[r2SCAN] K2MnS2 (Ibam), -1.5% uniaxial strain along [100]: distance from S to its farthest first-shell neighbor = 2.438 Å, mean transverse normal strain = 0.512 %
[HSE06] Cd8SeS3Te4 (Pm), at 4 GPa: distance from S to its farthest first-shell neighbor = 2.570 Å, volume strain εV = -7.055 %
[r2SCAN+D3(BJ)] V2MoS8 (Cmm2), at 1 GPa: distance from S to its farthest first-shell neighbor = 2.379 Å, volume strain εV = -4.151 %
[HSE06] Zn3STe2 (C222): distance from S to its farthest first-shell neighbor = 2.464 Å
[r2SCAN+rVV10] C2H8N6NiS2 (P21/c), at 4 GPa: distance from S to its farthest first-shell neighbor = 1.757 Å, volume strain εV = -11.98 %
[r2SCAN] Mg4SSe2Te (C222), -0.8% uniaxial strain along [001]: distance from S to its farthest first-shell neighbor = 2.474 Å, mean transverse normal strain = 0.327 %
[HSE06] MgCdHg4S6 (Cm), -0.8% uniaxial strain along [100]: distance from S to its farthest first-shell neighbor = 2.573 Å, mean transverse normal strain = 0.280 %
[r2SCAN+D3(BJ)] C10H4Cl5NO2S (P-1), -3% uniaxial strain along [001]: distance from S to its farthest first-shell neighbor = 1.775 Å, mean transverse normal strain = 1.351 %
[HSE06] NaS (Cmce): distance from S to its farthest first-shell neighbor = 2.116 Å
[r2SCAN] La4As2SSe2 (C2/m), -2% uniaxial strain along [010]: distance from S to its farthest first-shell neighbor = 2.819 Å, mean transverse normal strain = 0.425 %
[HSE06+D3] Se2S (P1), -1.2% biaxial strain in the (001) plane: distance from S to its farthest first-shell neighbor = 2.189 Å, perpendicular strain ε⊥ along the (001) normal = 0.742 %
[HSE06] Cd4Zn2S3Te3 (Cm), -0.5% biaxial strain in the (001) plane: distance from S to its farthest first-shell neighbor = 2.584 Å, perpendicular strain ε⊥ along the (001) normal = 0.388 %